DFT results

PBEsol at r²SCAN's lattice gives the vacancy-phosphorus pair (V_{Ge}–P_{Ge}) in α-quartz germanium dioxide (space group P3₁21) (charge -1, C1 symmetry, local vibrational mode: the 3rd highest of 6 found about its light atoms, in a phonon gap) (remark: its lab check passed, but had no case like this; further local modes may be missing) a vibrational frequency in the harmonic approximation of 657 cm^-1. HSE06 at r²SCAN's lattice predicts that the zinc-carbon pair (Zn_{Al}–C_{O}) in alpha-alumina (charge +2, C1 symmetry, local vibrational mode: the 2nd highest of 2, an asymmetric O-C-O stretch) (remark: its lab check passed, but had no case like this) has a vibrational frequency in the harmonic approximation of 1000 cm^-1. r²SCAN+rVV10 predicts that the band of the bend of OH bonded to Hf and Si (one mode per cell) at the reacting site before the step O-HfBr3* + H2S → O-HfBr2(SH)* + HBr (earlier: HfBr4 binds at O-H and loses Br as HBr) on Q³ α-cristobalite SiO₂(101) surface (4.9 SiOH nm⁻²) (supercell cross-section 1.6 nm²) (remark: such values missed their lab check in r2SCAN+rVV10) has a vibrational frequency in the harmonic approximation of 1145 cm^-1 and a harmonic frequency of the deuterated isotopologue (D replacing H) of 872 cm^-1. HSE06 predicts that the carbon-carbon pair (C_{S}–C_{S}) in 2H-tungsten disulfide (space group P6₃/mmc) (2H polytype, at the measured lattice, charge -1, D3h symmetry, local vibrational mode: the highest of 5, shared by the defect's C and C, 2-fold degenerate) has a vibrational frequency in the harmonic approximation of 730 cm^-1. PBEsol gives the band of the rock of CH3 bonded to N (the 2nd highest in wavenumber of 3 such; 3 modes per cell) at the reacting site after the step O-H* + Hf(NMe2)4 → O-Hf(NMe2)3* + HNMe2 on Si₀.₅Ge₀.₅(100) surface with OH on the dimer Si and H on the dimer Ge, in a zigzag pattern along each row (supercell cross-section 1.2 nm²) (remark: one random arrangement of the alloy; the product may have lower forms) an intensity-weighted centroid of the harmonic frequencies of 1107 cm^-1. PBEsol at r²SCAN's lattice gives B on Mg's site next to B on Mg's site in MgO (space group Fm-3m) (charge +2, Ci symmetry, local vibrational mode: the 3rd highest of 8, shared by the defect's B and B) (remark: its lab check passed, but had no case like this) a vibrational frequency in the harmonic approximation of 1107 cm^-1. r2SCAN predicts that the strontium-carbon pair (Sr_{Hf}–C_{O}) in ordered Hf₀.₅Zr₀.₅O₂ (space group Pc) (polar orthorhombic phase, Hf and Zr in alternate (001) planes, charge -2, at a 4-fold site of O, C1 symmetry, local vibrational mode: the only one, an asymmetric Zr-C-Hf stretch) (remark: its lab check passed, but had no case like this) has a vibrational frequency in the harmonic approximation of 880 cm^-1 and a harmonic frequency with ¹³C substituted for ¹²C at the defect C atom of 851 cm^-1. r²SCAN+rVV10 predicts that the band of the symmetric Ru-C stretch of CH2 bonded to C and three Ru (mixed with the skeletal bend at Ru bonded to C and 9 Ru; 2 modes per cell) at the reacting site after the step ZnEt* → Zn* + Et* (earlier: ZnEt2 dissociates at its bond to Et) on uncovered (0001) face of ruthenium (supercell cross-section 1.0 nm²) (remark: such values missed their lab check in r2SCAN+rVV10; the product may have lower forms) has an intensity-weighted centroid of the harmonic frequencies of 358 cm^-1 and a harmonic frequency of the deuterated isotopologue (D replacing H) of 336 cm^-1. r²SCAN+rVV10 gives the band of the rock of CH3 bonded to Si (mixed with the antisymmetric Si-C stretch of CH3 bonded to Si; the 3rd highest in wavenumber of 3 such; 3 modes per cell) at the reacting site after the step S-H* + SiMe3(NMe2) → S-SiMe3* + HNMe2 on Ge(100)-(2×1), with one SH and one H on each dimer, and every SH on the same side of the row (1.3 nm² cell) (remark: the product may have lower forms) an intensity-weighted centroid of the harmonic frequencies of 688 cm^-1 and a harmonic frequency of the deuterated isotopologue (D replacing H) of 531 cm^-1. PBEsol predicts that the band of the in-plane vibration of H bonded to three Ir (the 3rd highest in wavenumber of 3 such; one mode per cell) at the reacting site after the step SiH3* → SiH2* + H* (earlier: SiH4 dissociates at its bond to H) on uncovered (111) face of iridium (supercell cross-section 1.0 nm²) (remark: such values missed their lab check in r2SCAN+rVV10; one H had left the Si atom beforehand, which the equation doesn't show; the product may have lower forms) has a vibrational frequency in the harmonic approximation of 444 cm^-1. RPBE at r²SCAN's lattice predicts that the vacancy-nitrogen pair (V_{Se}–N_{Se}) in zinc selenide (charge +1, Cs symmetry, local vibrational mode: the highest of 4, mainly a stretch of Zn-N) (remark: the structure may be metastable in r2SCAN) has a harmonic vibrational frequency (64-site supercell, single k-point) of 598 cm^-1. r2SCAN predicts that the carbon self-interstitial in beta-silicon carbide (3C polytype, charge +2, D2d symmetry, local vibrational mode: the 2nd highest of 2, an asymmetric Si-C-Si stretch, degenerate, in a phonon gap) (remark: its lab check passed, but had no case like this) has a vibrational frequency in the harmonic approximation of 711 cm^-1 and a harmonic frequency with ¹³C substituted for ¹²C at the defect C atom of 700 cm^-1. RPBE at r²SCAN's lattice predicts that Si on As's site next to Sn on Ga's site in zinc-blende GaAs (space group F-43m) (charge 0, C3v symmetry, local vibrational mode: the highest of 2, 2-fold degenerate) has a harmonic vibrational frequency (64-site supercell, single k-point) of 402 cm^-1. r2SCAN predicts that Al on Ga's site next to Si on Ga's site in wurtzite GaN (space group P63mc) (charge +1, Cs symmetry, local vibrational mode: the 4th highest of 9 found about its light atoms, mainly a stretch of N-Si) (remark: further local modes may be missing; may lie within the host's longitudinal optical band) has a vibrational frequency in the harmonic approximation of 761 cm^-1 and an ω_harm (defect ²⁸Si → ³⁰Si) of 758 cm^-1. PBEsol gives the band of the symmetric Mo-C stretch of CH bonded to two C and three Mo (mixed with the Mo-C stretch of C bonded to three C and Mo; one mode per cell) at the reacting site after the step Pt(MeCp)Me3 → Pt(MeCp)Me2* + Me* on uncovered (110) face of molybdenum (supercell cross-section 1.1 nm²) (remark: such values missed their lab check in r2SCAN+rVV10; other bonds also changed, which the equation doesn't show; the product may have lower forms) a vibrational frequency in the harmonic approximation of 353 cm^-1. r2SCAN gives the nitrogen-aluminum pair (N_{O}–Al_{Sc}) in C-type scandium oxide (charge +4, C1 symmetry, further mode above the host's phonon bands: the only one, largest on an O with 4 Sc as neighbours) a vibrational frequency in the harmonic approximation of 721 cm^-1.